DFT results

According to r2SCAN+rVV10, a shorted capacitor of wurtzite AlN (0001) between Pd(001) electrodes (8 cation planes thick, fcc Pd strained to fit the film, abrupt single-domain model, at the interface that the polarization points toward) (remark: not checked against measurements) has a distance between the film's outermost cation plane and the first electrode plane of 2.14 Å, an interface-plane rumpling on the electrode side of 0.02 Å, a Bader charge per unit area of the electrode half nearer the interface of -6.33 e/nm², a Bader atomic charge averaged over the film's outermost N atoms of -2.34 e and a maximum height of the film's N atoms above its outermost cation plane of -0.60 Å.
According to r2SCAN+rVV10, a shorted capacitor of polar (Pca21) HfO2 (001) between C-ended TiC(111) electrodes (8 cation planes thick, rock-salt TiC strained to fit the film, single domain, polarization counted from cubic fluorite, at the interface that the polarization points away from) (remark: not checked against measurements; an electrode reconstructed; an interface reacted) has a distance between the film's outermost cation plane and the first electrode plane of 1.69 Å, an interface-plane rumpling on the electrode side of 0.91 Å, a Bader charge per unit area of the electrode half nearer the interface of 3.30 e/nm², a Bader atomic charge averaged over the film's outermost O atoms of -1.29 e and a maximum height of the film's O atoms above its outermost cation plane of 2.20 Å.
At the r2SCAN+rVV10 level, the short-circuited Pt/o-Hf0.5Zr0.5O2/Pt heterostructure (polar Pca2_1 phase, all layers (111)-oriented) (6 cation planes thick, ordered alloy, fcc Pt strained to fit the film, abrupt single-domain model, polarization counted from cubic fluorite, with Si in place of all the outermost cations at its top interface, polarized away from the top interface, at the interface that the polarization points toward) (remark: not checked against measurements; an electrode reconstructed; the film became distorted at an interface) shows a distance between the film's outermost cation plane and the first electrode plane of 2.81 Å, an interface-plane rumpling on the electrode side of 0.27 Å, a Bader charge per unit area of the electrode half nearer the interface of -1.21 e/nm², a Bader atomic charge averaged over the film's outermost O atoms of -1.23 e and a maximum height of the film's O atoms above its outermost cation plane of 0.86 Å.
At the r2SCAN+rVV10 level, a polar Pca2_1 Hf0.5Zr0.5O2(001) slab between the O faces of two RuO2(100) electrodes shorted together (8 cation planes thick, ordered alloy, rutile RuO2 strained to fit the film, abrupt single-domain model, polarization counted from cubic fluorite, with 1/2 O added and 1/2 H added for each outermost cation at its top interface, polarized away from the top interface, at the interface that the polarization points toward) (remark: not checked against measurements; the film became distorted at an interface; the film reconstructed here) shows a distance between the film's outermost cation plane and the first electrode plane of 1.52 Å, an interface-plane rumpling on the electrode side of 0.51 Å, a Bader charge per unit area of the electrode half nearer the interface of -2.12 e/nm², a Bader atomic charge averaged over the film's outermost O atoms of -1.14 e and a maximum height of the film's O atoms above its outermost cation plane of 1.28 Å.
At the r2SCAN+rVV10 level, a short-circuited metal-ferroelectric-metal capacitor of P4mm PbTiO3(001) with RuO2-terminated SrRuO3(001) as the metal (17 cation planes thick, ending in PbO, cubic perovskite SrRuO3 strained to fit the film, abrupt single-domain model, with Ca in place of all the outermost cations at its top interface, polarized toward the top interface, at the interface that the polarization points toward) (remark: not checked against measurements) shows a distance between the film's outermost cation plane and the first electrode plane of 1.58 Å, an interface-plane rumpling on the electrode side of 0.14 Å, a Bader charge per unit area of the electrode half nearer the interface of -3.28 e/nm², a Bader atomic charge averaged over the film's outermost O atoms of -1.19 e and a maximum height of the film's O atoms above its outermost cation plane of -0.36 Å.
According to r2SCAN+rVV10, a shorted capacitor of wurtzite AlN (0001) between Ti-ended TiN(111) electrodes (8 cation planes thick, rock-salt TiN strained to fit the film, abrupt single-domain model, with 1/3 N added for each outermost cation at its top interface, polarized away from the top interface, at the interface that the polarization points away from) (remark: not checked against measurements) has a distance between the film's outermost cation plane and the first electrode plane of 2.57 Å, an interface-plane rumpling on the electrode side of 0.00 Å, a Bader charge per unit area of the electrode half nearer the interface of 9.90 e/nm², a Bader atomic charge averaged over the film's outermost N atoms of -2.00 e and a maximum height of the film's N atoms above its outermost cation plane of 2.13 Å.
According to r2SCAN+rVV10, the Pd(111)/w-Ga0.67Sc0.33N(0001)/Pd(111) capacitor in short circuit (8 cation planes thick, ordered alloy with zigzag chains of the rarer cation, fcc Pd strained to fit the film, abrupt single-domain model, at the interface that the polarization points away from) (remark: not checked against measurements) has a distance between the film's outermost cation plane and the first electrode plane of 2.59 Å, an interface-plane rumpling on the electrode side of 0.32 Å, a Bader charge per unit area of the electrode half nearer the interface of 1.35 e/nm², a Bader atomic charge averaged over the film's outermost N atoms of -1.44 e and a maximum height of the film's N atoms above its outermost cation plane of 0.59 Å.
According to r2SCAN+rVV10, a shorted capacitor of wurtzite Al0.67Sc0.33N (0001) between a molybdenum (110) bottom electrode and an aluminum (111) top electrode (8 cation planes thick, ordered alloy with zigzag chains of the rarer cation, bcc Mo and fcc Al strained to fit the film, abrupt single-domain model, polarized toward the top interface, at the interface that the polarization points away from) (remark: not checked against measurements) has a distance between the film's outermost cation plane and the first electrode plane of 2.55 Å, an interface-plane rumpling on the electrode side of 0.28 Å, a Bader charge per unit area of the electrode half nearer the interface of 3.24 e/nm², a Bader atomic charge averaged over the film's outermost N atoms of -2.02 e and a maximum height of the film's N atoms above its outermost cation plane of 0.86 Å.